First-principles data

When TiPtSe₄ in C2/m is calculated with PBE+D3(BJ), the lattice parameter a is 12.73 Å, the length of lattice vector b is 3.617 Å, the lattice constant c is 6.075 Å, the calculated density is 7.439 g/cm^3, the mean nearest-neighbour distance is 2.543 Å and the conventional-cell β is 116.9 degrees. We ran DFT-PBEsol on Co3Pt2Si10 in I4/mmm (-1% biaxial strain in the (100) plane) and found that its volume per atom is 13.6 Å^3/atom. When SiCu3 in Pm-3m (on the lattice of PtCu3) is calculated with DFT (LDA), the mean density of states in a window of roughly ±0.2 eV centred on EF is 0.288 states/eV per atom. We ran DFT-PBE on SnNb₃C₂Ge₂ in P3m1 and found that its calculated density is 6.562 g/cm^3, its mean nearest-neighbour distance is 2.276 Å, its lattice parameter a is 3.305 Å, its lattice constant c is 15.16 Å and its avg. 1NN shell distance (Nb site) is 2.468 Å. We ran DFT-PBE on CuGaCr2Se6 in R3 (+1% uniaxial strain along [0001], other dimensions held) and found that its mean density of states in a window of roughly ±0.2 eV centred on EF is 0.338 states/eV per atom, its spin polarisation of the electronic states near the Fermi level is 53.71 % and its maximum local spin moment is 2.763 μB. We ran PET-OMAD-S (machine-learned potential) on Ti5MoIr6 in Pm (+1.5% biaxial strain in the (010) plane) and found that its E_strained − E_unstrained is 6.746 meV/atom and its average in-plane stress (tensile positive) is 4.769 GPa. We ran DFT-PBEsol on LiSb₂ in Cmcm (-0.75% biaxial strain in the (100) plane) and found that its mean density of states in a window of roughly ±0.2 eV centred on EF is 0.385 states/eV per atom. We ran rev-vdW-DF2 on Sn₅Cu₃O₈ in P4mm (-1.5% biaxial strain in the (001) plane) and found that its volume per atom is 16.3 Å^3/atom. When MgCdZnO₃ in Cm (+1.5% shear strain between [010] and [001]) is calculated with PBE+D3, the E_strained − E_unstrained is 0.336 meV/atom and the stress in shear is 0.761 GPa. When Cr₂TiS₄ in C2/m (+2% uniaxial strain along [001]) is calculated with DFT-HSE06, the maximum local spin moment is 2.802 μB. We ran PBE0 on ordered AlP₀.₂₅As₀.₅Sb₀.₂₅ in Aem2 and found that its computed Eg is 2.39 eV. When Hf2ZrNbO8 in Amm2 is calculated with DFT-PBE (remark: doubtful: it includes the strain energy of another functional's geometry), the E_f is -3.17 eV per atom. When ordered Mg₀.₁₂₅Cd₀.₂₅Zn₀.₆₂₅Se in P3m1 is calculated with SevenNet-0 (machine-learned potential), the B0 is 51 GPa. When Cs₂AuSbI₆ in P4/mmm is calculated with DFT-r2SCAN, the volume per atom is 43.4 Å^3/atom. We ran vdW-DF2 on cubic perovskite RbPbCl₃ in Pm3̄m and found that its me* is 0.28 m_e. When ordered In₀.₅Ga₀.₅S in P6̄m2 (+4.5% biaxial strain in the (0001) plane, other dimensions held) is calculated with r2SCAN+rVV10, the E_strained − E_unstrained is 34.35 meV/atom and the average in-plane stress (tensile positive) is 4.779 GPa. When Zn₂As₂O₇ in C2/m (+2% uniaxial strain along [010]) is calculated with DFT-PBE, the harmonic mean of the directional hole effective masses is 1.781 m_e, the E_strained − E_unstrained is 1.249 meV/atom and the uniaxial tensile stress (negative in compression) is 1.635 GPa. When a 2D sheet of LuLaTe₆ (-1.2% biaxial strain in its plane) is calculated with DFT-PBE, the mean density of states in a window of roughly ±0.2 eV centred on EF is 0.257 states/eV per atom, the E_strained − E_unstrained is 3.348 meV/atom and the mean in-plane stress (σxx + σyy)/2 (negative in compression) is -2.078 N/m. We ran DFT-PBE on ZrV4N5 in R-3m (on the lattice of ZrTi4N5) and found that its mean nearest-neighbour distance is 2.135 Å and its avg. NN distance at the V site (6 neighbors) is 2.133 Å. We ran DFT-PBE on Cu₂InScO₄ in P3̄m1 (on the lattice of Cu2InAlO4) and found that its lowest zone-center optical phonon frequency (negative if imaginary) is 29.34 cm-1. When a 2D sheet of SnSe (-2% biaxial strain in its plane) is calculated with DFT-PBE, the conduction band minimum below the vacuum level is 3.41 eV. We ran DFT-PBEsol on BaPbZr₂O₆ in Cm and found that its lowest zone-center optical phonon frequency (negative if imaginary) is -28.80 cm-1. When ordered Si₀.₅Ge₀.₅ in Pmma is calculated with DFT (LDA), the computed minimum direct band gap is 0.487 eV. When Mg₂ZnO₃ in P3̄m1 (+3% biaxial strain in the (0001) plane, other dimensions held) is calculated with revTPSS, the me* is 0.27 m_e. When HfNbTi2O8 in Cmm2 (at 5 GPa) is calculated with DFT-r2SCAN, the maximum local spin moment is 0.388 μB. When HfPtS₄ in P2/m (-1% biaxial strain in the (100) plane) is calculated with GLLB-SC, the computed Eg is 1.08 eV. We ran DFT-PBEsol on TiCrC in R3m (on the lattice of TiTaC) and found that its magnetization M is 0.37 μ_B/atom. We ran DFT-PBE on B2 CoGa in Pm-3m (-0.8% uniaxial strain along [111]) and found that its lowest zone-center optical phonon frequency (negative if imaginary) is 227.6 cm-1. We ran DFT (LDA) on Hf₅C₂N₃ in R3̄m and found that its mean density of states in a window of roughly ±0.2 eV centred on EF is 0.224 states/eV per atom. When Ge in I4/mmm is calculated with DFT-PBEsol (remark: without LO-TO splitting), the highest phonon wavenumber at q = 0 (without LO–TO splitting) is 294 cm-1. Experiment gives Ge (diamond type, Fd-3m) a highest zone-centre phonon of 301 cm⁻¹ (Raman scattering). We ran DFT-r2SCAN on K₄CoO₃ in Cc and found that its magnetization M is 0.38 μ_B/atom. When ordered Hf₀.₅Zr₀.₅In₃ in I4mm is calculated with DFT-PBE, the mean density of states in a window of roughly ±0.2 eV centred on EF is 0.278 states/eV per atom.